Calculated properties

## YCuPb in P6_3mc, no. 186
DFT (r2SCAN) results
shear modulus μ: 51.0 GPa
Young's modulus of elasticity: 125 GPa
Poisson's coefficient ν: 0.23
mass per unit volume: 8.89 g/cc
hydrostatic bulk modulus: 76.0 GPa
universal elastic anisotropy (AU): 0.15

## Ba2SiP2 in P2_1/c, no. 14
r2SCAN+rVV10 results
density of states effective mass for electrons: 0.77 mₑ
effective density of states in the conduction band at 300 K: 1.7e+19 per cm³
splitting between the lowest and second-lowest conduction bands: 0.30 eV
hole mass: 0.77 mₑ
mdh*: 0.72 mₑ
effective DOS Nv (T = 300 K): 1.5e+19 per cm³